We ran PBEsol+SOC on hexagonal Zr-Pt-In compound ZrPtIn [P-62m, No. 189] (remark: doubtful: it includes the strain energy of another functional's geometry) and found that its formation energy from the elements is -0.8 eV atom⁻¹.

When L10 CoFe [P4/mmm, No. 123] is calculated with PBEsol+SOC, the magnetic moment per atom is 0.2 Bohr magnetons per atom. Experimentally, CoFe (CuZn type, Pm-3m) has a saturation moment per atom of 2.35 μB (0 K, ordered state).

We ran HSE12s on orthorhombic vanadium nitride V4N [Cmmm, No. 65] and found that its density of states N(E) averaged over approximately EF ± 0.2 eV is 0.411 states/eV per atom.

We ran DFT-PBEsol on monoclinic rubidium potassium bismuth fluoride RbKBi2F8 [C2/m, No. 12] and found that its K0 is 47 GPa.

When cubic V-Ru-Ir-Ga compound VRuIrGa [F-43m, No. 216] is calculated with DFT-PBEsol, the magnetic moment per atom is 0.2 Bohr magnetons per atom.

When Ag8SeF6 [R-3] is calculated with SevenNet-0 (machine-learned potential), the K0 is 53 GPa.

We ran hybrid DFT (HSE06) on Cu3Si [P4/mmm] and found that its cell volume per atom is 12 Å³/atom.

We ran OFR2 on tetragonal ordered Sr0.5Ca0.5O [P4/mmm, No. 123] and found that its cell volume per atom is 15 Å³/atom.